First-principles data

iron(II) selenide (FeSe) (P6_3mc)
functional: PET-OMat-S (machine-learned potential)
remark: not the ground state
bulk modulus: 34 GPa
measured: FeSe (P4/nmm): bulk modulus = 31 GPa (high-resolution neutron powder diffraction)

As2 Au1 Co2 Cu1 (P-4m2)
functional: PBE
density of states within about 0.2 eV of the Fermi level: 0.822 states/eV per atom

Ag1 Au1 Bi1 Cu1 (P3m1)
functional: WC
calculated band gap: 0.0 eV

Mo1 Nb1 Te4, atomically thin sheet, -0.5% biaxial strain in its plane
functional: r2SCAN
density of states within about 0.2 eV of the Fermi level: 0.290 states/eV per atom

CoRuAl2 (P4/mmm), -1.5% uniaxial strain along [001]
functional: WC
density of states within about 0.2 eV of the Fermi level: 0.582 states/eV per atom
mean Fermi velocity: 3.771 10⁵ m/s

cesium hexafluorotitanate (Cs2TiF6) (P-3m1)
functional: PBE
elastic constant C33: 21.72 GPa
elastic constant C44: 5.73 GPa
Poisson's ratio (Hill average): 0.320
longitudinal speed of sound in a polycrystal: 2.620 km/s
transverse speed of sound in a polycrystal: 1.348 km/s
elastic Debye temperature: 165.9 K

Mo1 Nb1 Sc1 V1 (Pm), +1.5% uniaxial strain along [100]
functional: PBE
lattice constant a: 2.869 Å
lattice constant b: 4.414 Å
lattice constant c: 5.505 Å
density: 6.900 g/cm³
mean distance to the nearest neighbour: 2.699 Å
shortest distance from Sc to its first shell of neighbours: 2.781 Å

Ag1 Ni1 (R-3m), +1.5% uniaxial strain along [0001]
functional: PBEsol
remark: without LO-TO splitting
highest zone-center phonon: 238 cm⁻¹

stishovite (silica), +3% uniaxial strain along [110]
functional: PBEsol
static dielectric constant: 12
measured: unstrained SiO2 (amorphous, fused silica): static permittivity = 3.78

MgVAsO6 (Cm)
functional: PET-MAD-S 1.6 (machine-learned potential)
volume: 12 Å³ per atom

GaB3N2Sb2 (Pmm2)
functional: rVV10
lowest optical phonon at the zone centre (negative if imaginary): -531.0 cm⁻¹

β-HGaO2, +2% biaxial strain in the (001) plane, other dimensions held
functional: mBJ
calculated band gap: 5.0 eV
measured: HGaO2 (α, Pnma): optical gap = 5.27 eV (direct allowed transition, sol-gel dip-coated film on quartz, UV-VIS absorption)

Sr2NiB2O6 (P21/c)
functional: PBE+U
formation energy: -2.8 eV per atom

Al2 As1 Sb1 (R3m)
functional: MACE-MPA-0 (machine-learned potential)
bulk modulus: 61 GPa

Ba2 Mn1 O6 Ti1 (P4/mmm)
functional: LDA
remark: not the ground state
density: 6.599 g/cm³
mean distance to the nearest neighbour: 2.093 Å
lattice constant a: 3.917 Å
lattice constant c: 7.763 Å
mean distance from the Ba site to its 12 nearest neighbours: 2.762 Å

Mg1 Sr1 (Pm-3m), on the lattice of SrHg
functional: PBE
bulk modulus: 30 GPa

S1 Se1 Zn2 (P4/mmm)
functional: LDA
elastic constant C33: 158.0 GPa
elastic constant C44: 47.94 GPa

Fe3 Ge4 Mn1 Tb2 (P-4m2)
functional: PBE
lattice constant a: 3.938 Å
lattice constant c: 10.57 Å

zinc-blende CdS (F-43m)
functional: PBEsol
shear modulus (Hill average): 17.66 GPa
Young's modulus (Hill average): 48.39 GPa
elastic constant C11: 74.75 GPa
elastic constant C12: 55.54 GPa
elastic constant C44: 26.53 GPa
measured: CdS (hexagonal, P63mc): shear modulus = 15 GPa (polycrystal, 293 K), Young's modulus = 42 GPa (polycrystal, 293 K)

In3GaP4 (P-43m), -3.6% uniaxial strain along [110]
functional: PBEsol
volume: 24 Å³ per atom

Hf4 S4 Se1 Te3 (R3m)
functional: PBEsol
formation energy: -1.2 eV per atom

Pb3 Sr1 (Pm-3m), +1% biaxial strain in the (111) plane
functional: r2SCAN
density of states within about 0.2 eV of the Fermi level: 0.346 states/eV per atom
energy relative to the unstrained cell: 1.405 meV/atom
mean in-plane stress, positive in tension: 0.743 GPa

Ge1 O4 Sn1 (Cmmm)
functional: rigid-ion Morse (force field)
volume: 11 Å³ per atom

O6 Pb2 Ru1 Sn1 (P4/mmm)
functional: r2SCAN
remark: doubtful
magnetic moment: 0.2 μB per atom

O5 V1 W1 (I4mm)
functional: CHGNet 0.3.0 (machine-learned potential)
remark: without LO-TO splitting
highest zone-center phonon: 1010 cm⁻¹

Be1 Hf1 Si1 (P6_3/mmc)
functional: PBEsol
formation energy: -0.7 eV per atom

sodium metasilicate (Na2SiO3) (Cmc2_1), -1.2% biaxial strain in the (010) plane
functional: HSE06@PBE
calculated smallest direct gap: 6.050 eV

InBP2 (P-6m2)
functional: r2SCAN+SOC
remark: doubtful
density of states within about 0.2 eV of the Fermi level: 0.184 states/eV per atom

D022 MoAl3
functional: EAM (force field)
remark: doubtful: it relaxed to a cell whose proportions differ from the given one's by over 8%
elastic constant C44: 25.68 GPa
Poisson's ratio (Hill average): 0.336
longitudinal speed of sound in a polycrystal: 4.331 km/s
transverse speed of sound in a polycrystal: 2.154 km/s
elastic Debye temperature: 279.8 K

CsCl-type osmium monosilicide
functional: PBEsol
calculated band gap: 0.0 eV
measured: OsSi (P213): band gap = 0.34 eV (direct)

B1 cadmium oxide, -0.8% uniaxial strain along [110]
functional: PBEsol
lowest optical phonon at the zone centre (negative if imaginary): 242.9 cm⁻¹

Cu1 In1 Tb1 (P-62m), -2.25% biaxial strain in the (0001) plane
functional: PET-OMat-S (machine-learned potential)
volume: 21 Å³ per atom